Simulation summary

crystal, symmetry, system, method, remark, result
triclinic CsRbCd2SbAs, P1, -, MACE-MPA-0 (machine-learned potential), -, formation enthalpy -0.40 eV per atom
hexagonal Mg2LaZn3, P6/mmm, "Hg-for-Zn substitution, 1 out of 18", GGA-PBEsol, -, substitution energy -0.40 eV
orthorhombic Sr2Pd2Al, Fdd2, "(100)-oriented surface, film 7.7 angstroms in thickness", r²SCAN+rVV10, -, work function 3.02 eV
cubic PtCu3, Pm-3m, "Ga-for-Pt substitution, 1 out of 8", HSE, -, density of electronic states g(E) within roughly 0.4 eV on either side of the Fermi level 0.184 states/eV per atom
B2AlIn5Sb4As4, Imm2, -, PET-OMat-S (machine-learned potential), -, formation enthalpy 0.07 eV per atom
tetragonal KAgSe, P4/nmm, "(100)-oriented surface, film 17.8 angstroms in thickness", PBEsol+D3(BJ), -, theoretical E_gap 0.54 eV
NaHgPS4, I-4, "(100) surface, 9.5 Å film", HISS, "doubtful: the cells may differ in a second way, such as a distortion that only some of them made, so their differences needn't come from the stated change", E_vac − E_CBM 2.80 eV
Ti4TaV3C4, R3m, "Zr substituting for Ti (site 2 of 2), 1 in 8", vdW-DF-C09, doubtful: it includes the strain energy of another functional's geometry, substitution energy 0.34 eV
orthorhombic SnGe2Si3N8, Imm2, "neutral N-site vacancy (next to 2 Ge and 2 Si), 28-atom cell, chemical potentials of the pure elements", N12, doubtful: it includes the strain energy of another functional's geometry, formation enthalpy 3.65 eV
monoclinic Ba2SrCaS4, P2/m, -, r²SCAN, -, hole conductivity effective mass (directional harmonic mean) 0.643 m₀
Sc4SnSe3, Cmmm, -, GGA-PBEsol, -, density of electronic states g(E) within roughly 0.4 eV on either side of the Fermi level 0.467 states/eV per atom
tetragonal SrAg2SbAs, P4/nmm, "(100)-oriented surface, film 11.5 angstroms in thickness", GGA-PBEsol, -, density of electronic states g(E) within roughly 0.2 eV on either side of the Fermi level 0.471 states/eV per atom
tetragonal Ca2AgZn4Ge3, P-4m2, -, r²SCAN, -, a 4.184 Å; unit cell dimension c 10.87 Å
CoTeS, -, "Se-for-S substitution in a sheet, 1 out of 12", r²SCAN-L, doubtful, work function 4.45 eV
monoclinic ordered MgSe0.5Te0.5, Cm, -, HSE, -, theoretical width of the largest electronic gap close to EF 2.970 eV; theoretical energy of the lowest unoccupied state relative to the highest occupied state 2.970 eV
rock salt lead monotelluride, -, "Nb-for-Pb substitution, 1 out of 16", GGA-PBEsol, doubtful, substitution energy 2.08 eV
tetragonal Sc2PdPt8Bi, I4/mmm, middle impurity pair, r²SCAN+SOC, -, density of electronic states g(E) within roughly 0.4 eV on either side of the Fermi level 0.489 states/eV per atom
monoclinic Sn2PtSe2S4, Cm, -, rev-vdW-DF2, -, ΔH_mix relative to Sn2PtS6 (C2/m) and Sn2PtSe6 (C2/m) 15.42 meV/atom
orthorhombic BaCu2Si, Pmmn, "neutral Si self-interstitial, cell size N_atoms = 32", DFT-LDA, -, density of electronic states g(E) within roughly 0.4 eV on either side of the Fermi level 0.461 states/eV per atom
rhombohedral Ir3Pt, R-3m, "(11-20)-oriented surface, film 8.2 angstroms in thickness", TM, -, density of electronic states g(E) within roughly 0.2 eV on either side of the Fermi level 1.254 states/eV per atom
tetragonal BaY4In5, P4/mmm, "(110)-oriented surface, film 8.0 angstroms in thickness", r²SCAN+SOC, doubtful: it includes the strain energy of another functional's geometry, E_surf 0.81 J m⁻²
Y4InSnC2, P-6m2, "neutral In interstitial, 32-atom cell", DFT-LDA, -, density of electronic states g(E) within roughly 0.4 eV on either side of the Fermi level 0.455 states/eV per atom
SnPt2SSe5, P3m1, "neutral Se-on-Pt antisite (next to 6 Se), 36-atom cell", HISS, -, theoretical width of the largest electronic gap close to EF 0.696 eV; theoretical energy of the lowest unoccupied state relative to the highest occupied state 0.696 eV
monoclinic K2HOCl, P21/m, "(010)-oriented surface, film 8.3 angstroms in thickness", TM, doubtful: it includes the strain energy of another functional's geometry, E_surf 0.33 J m⁻²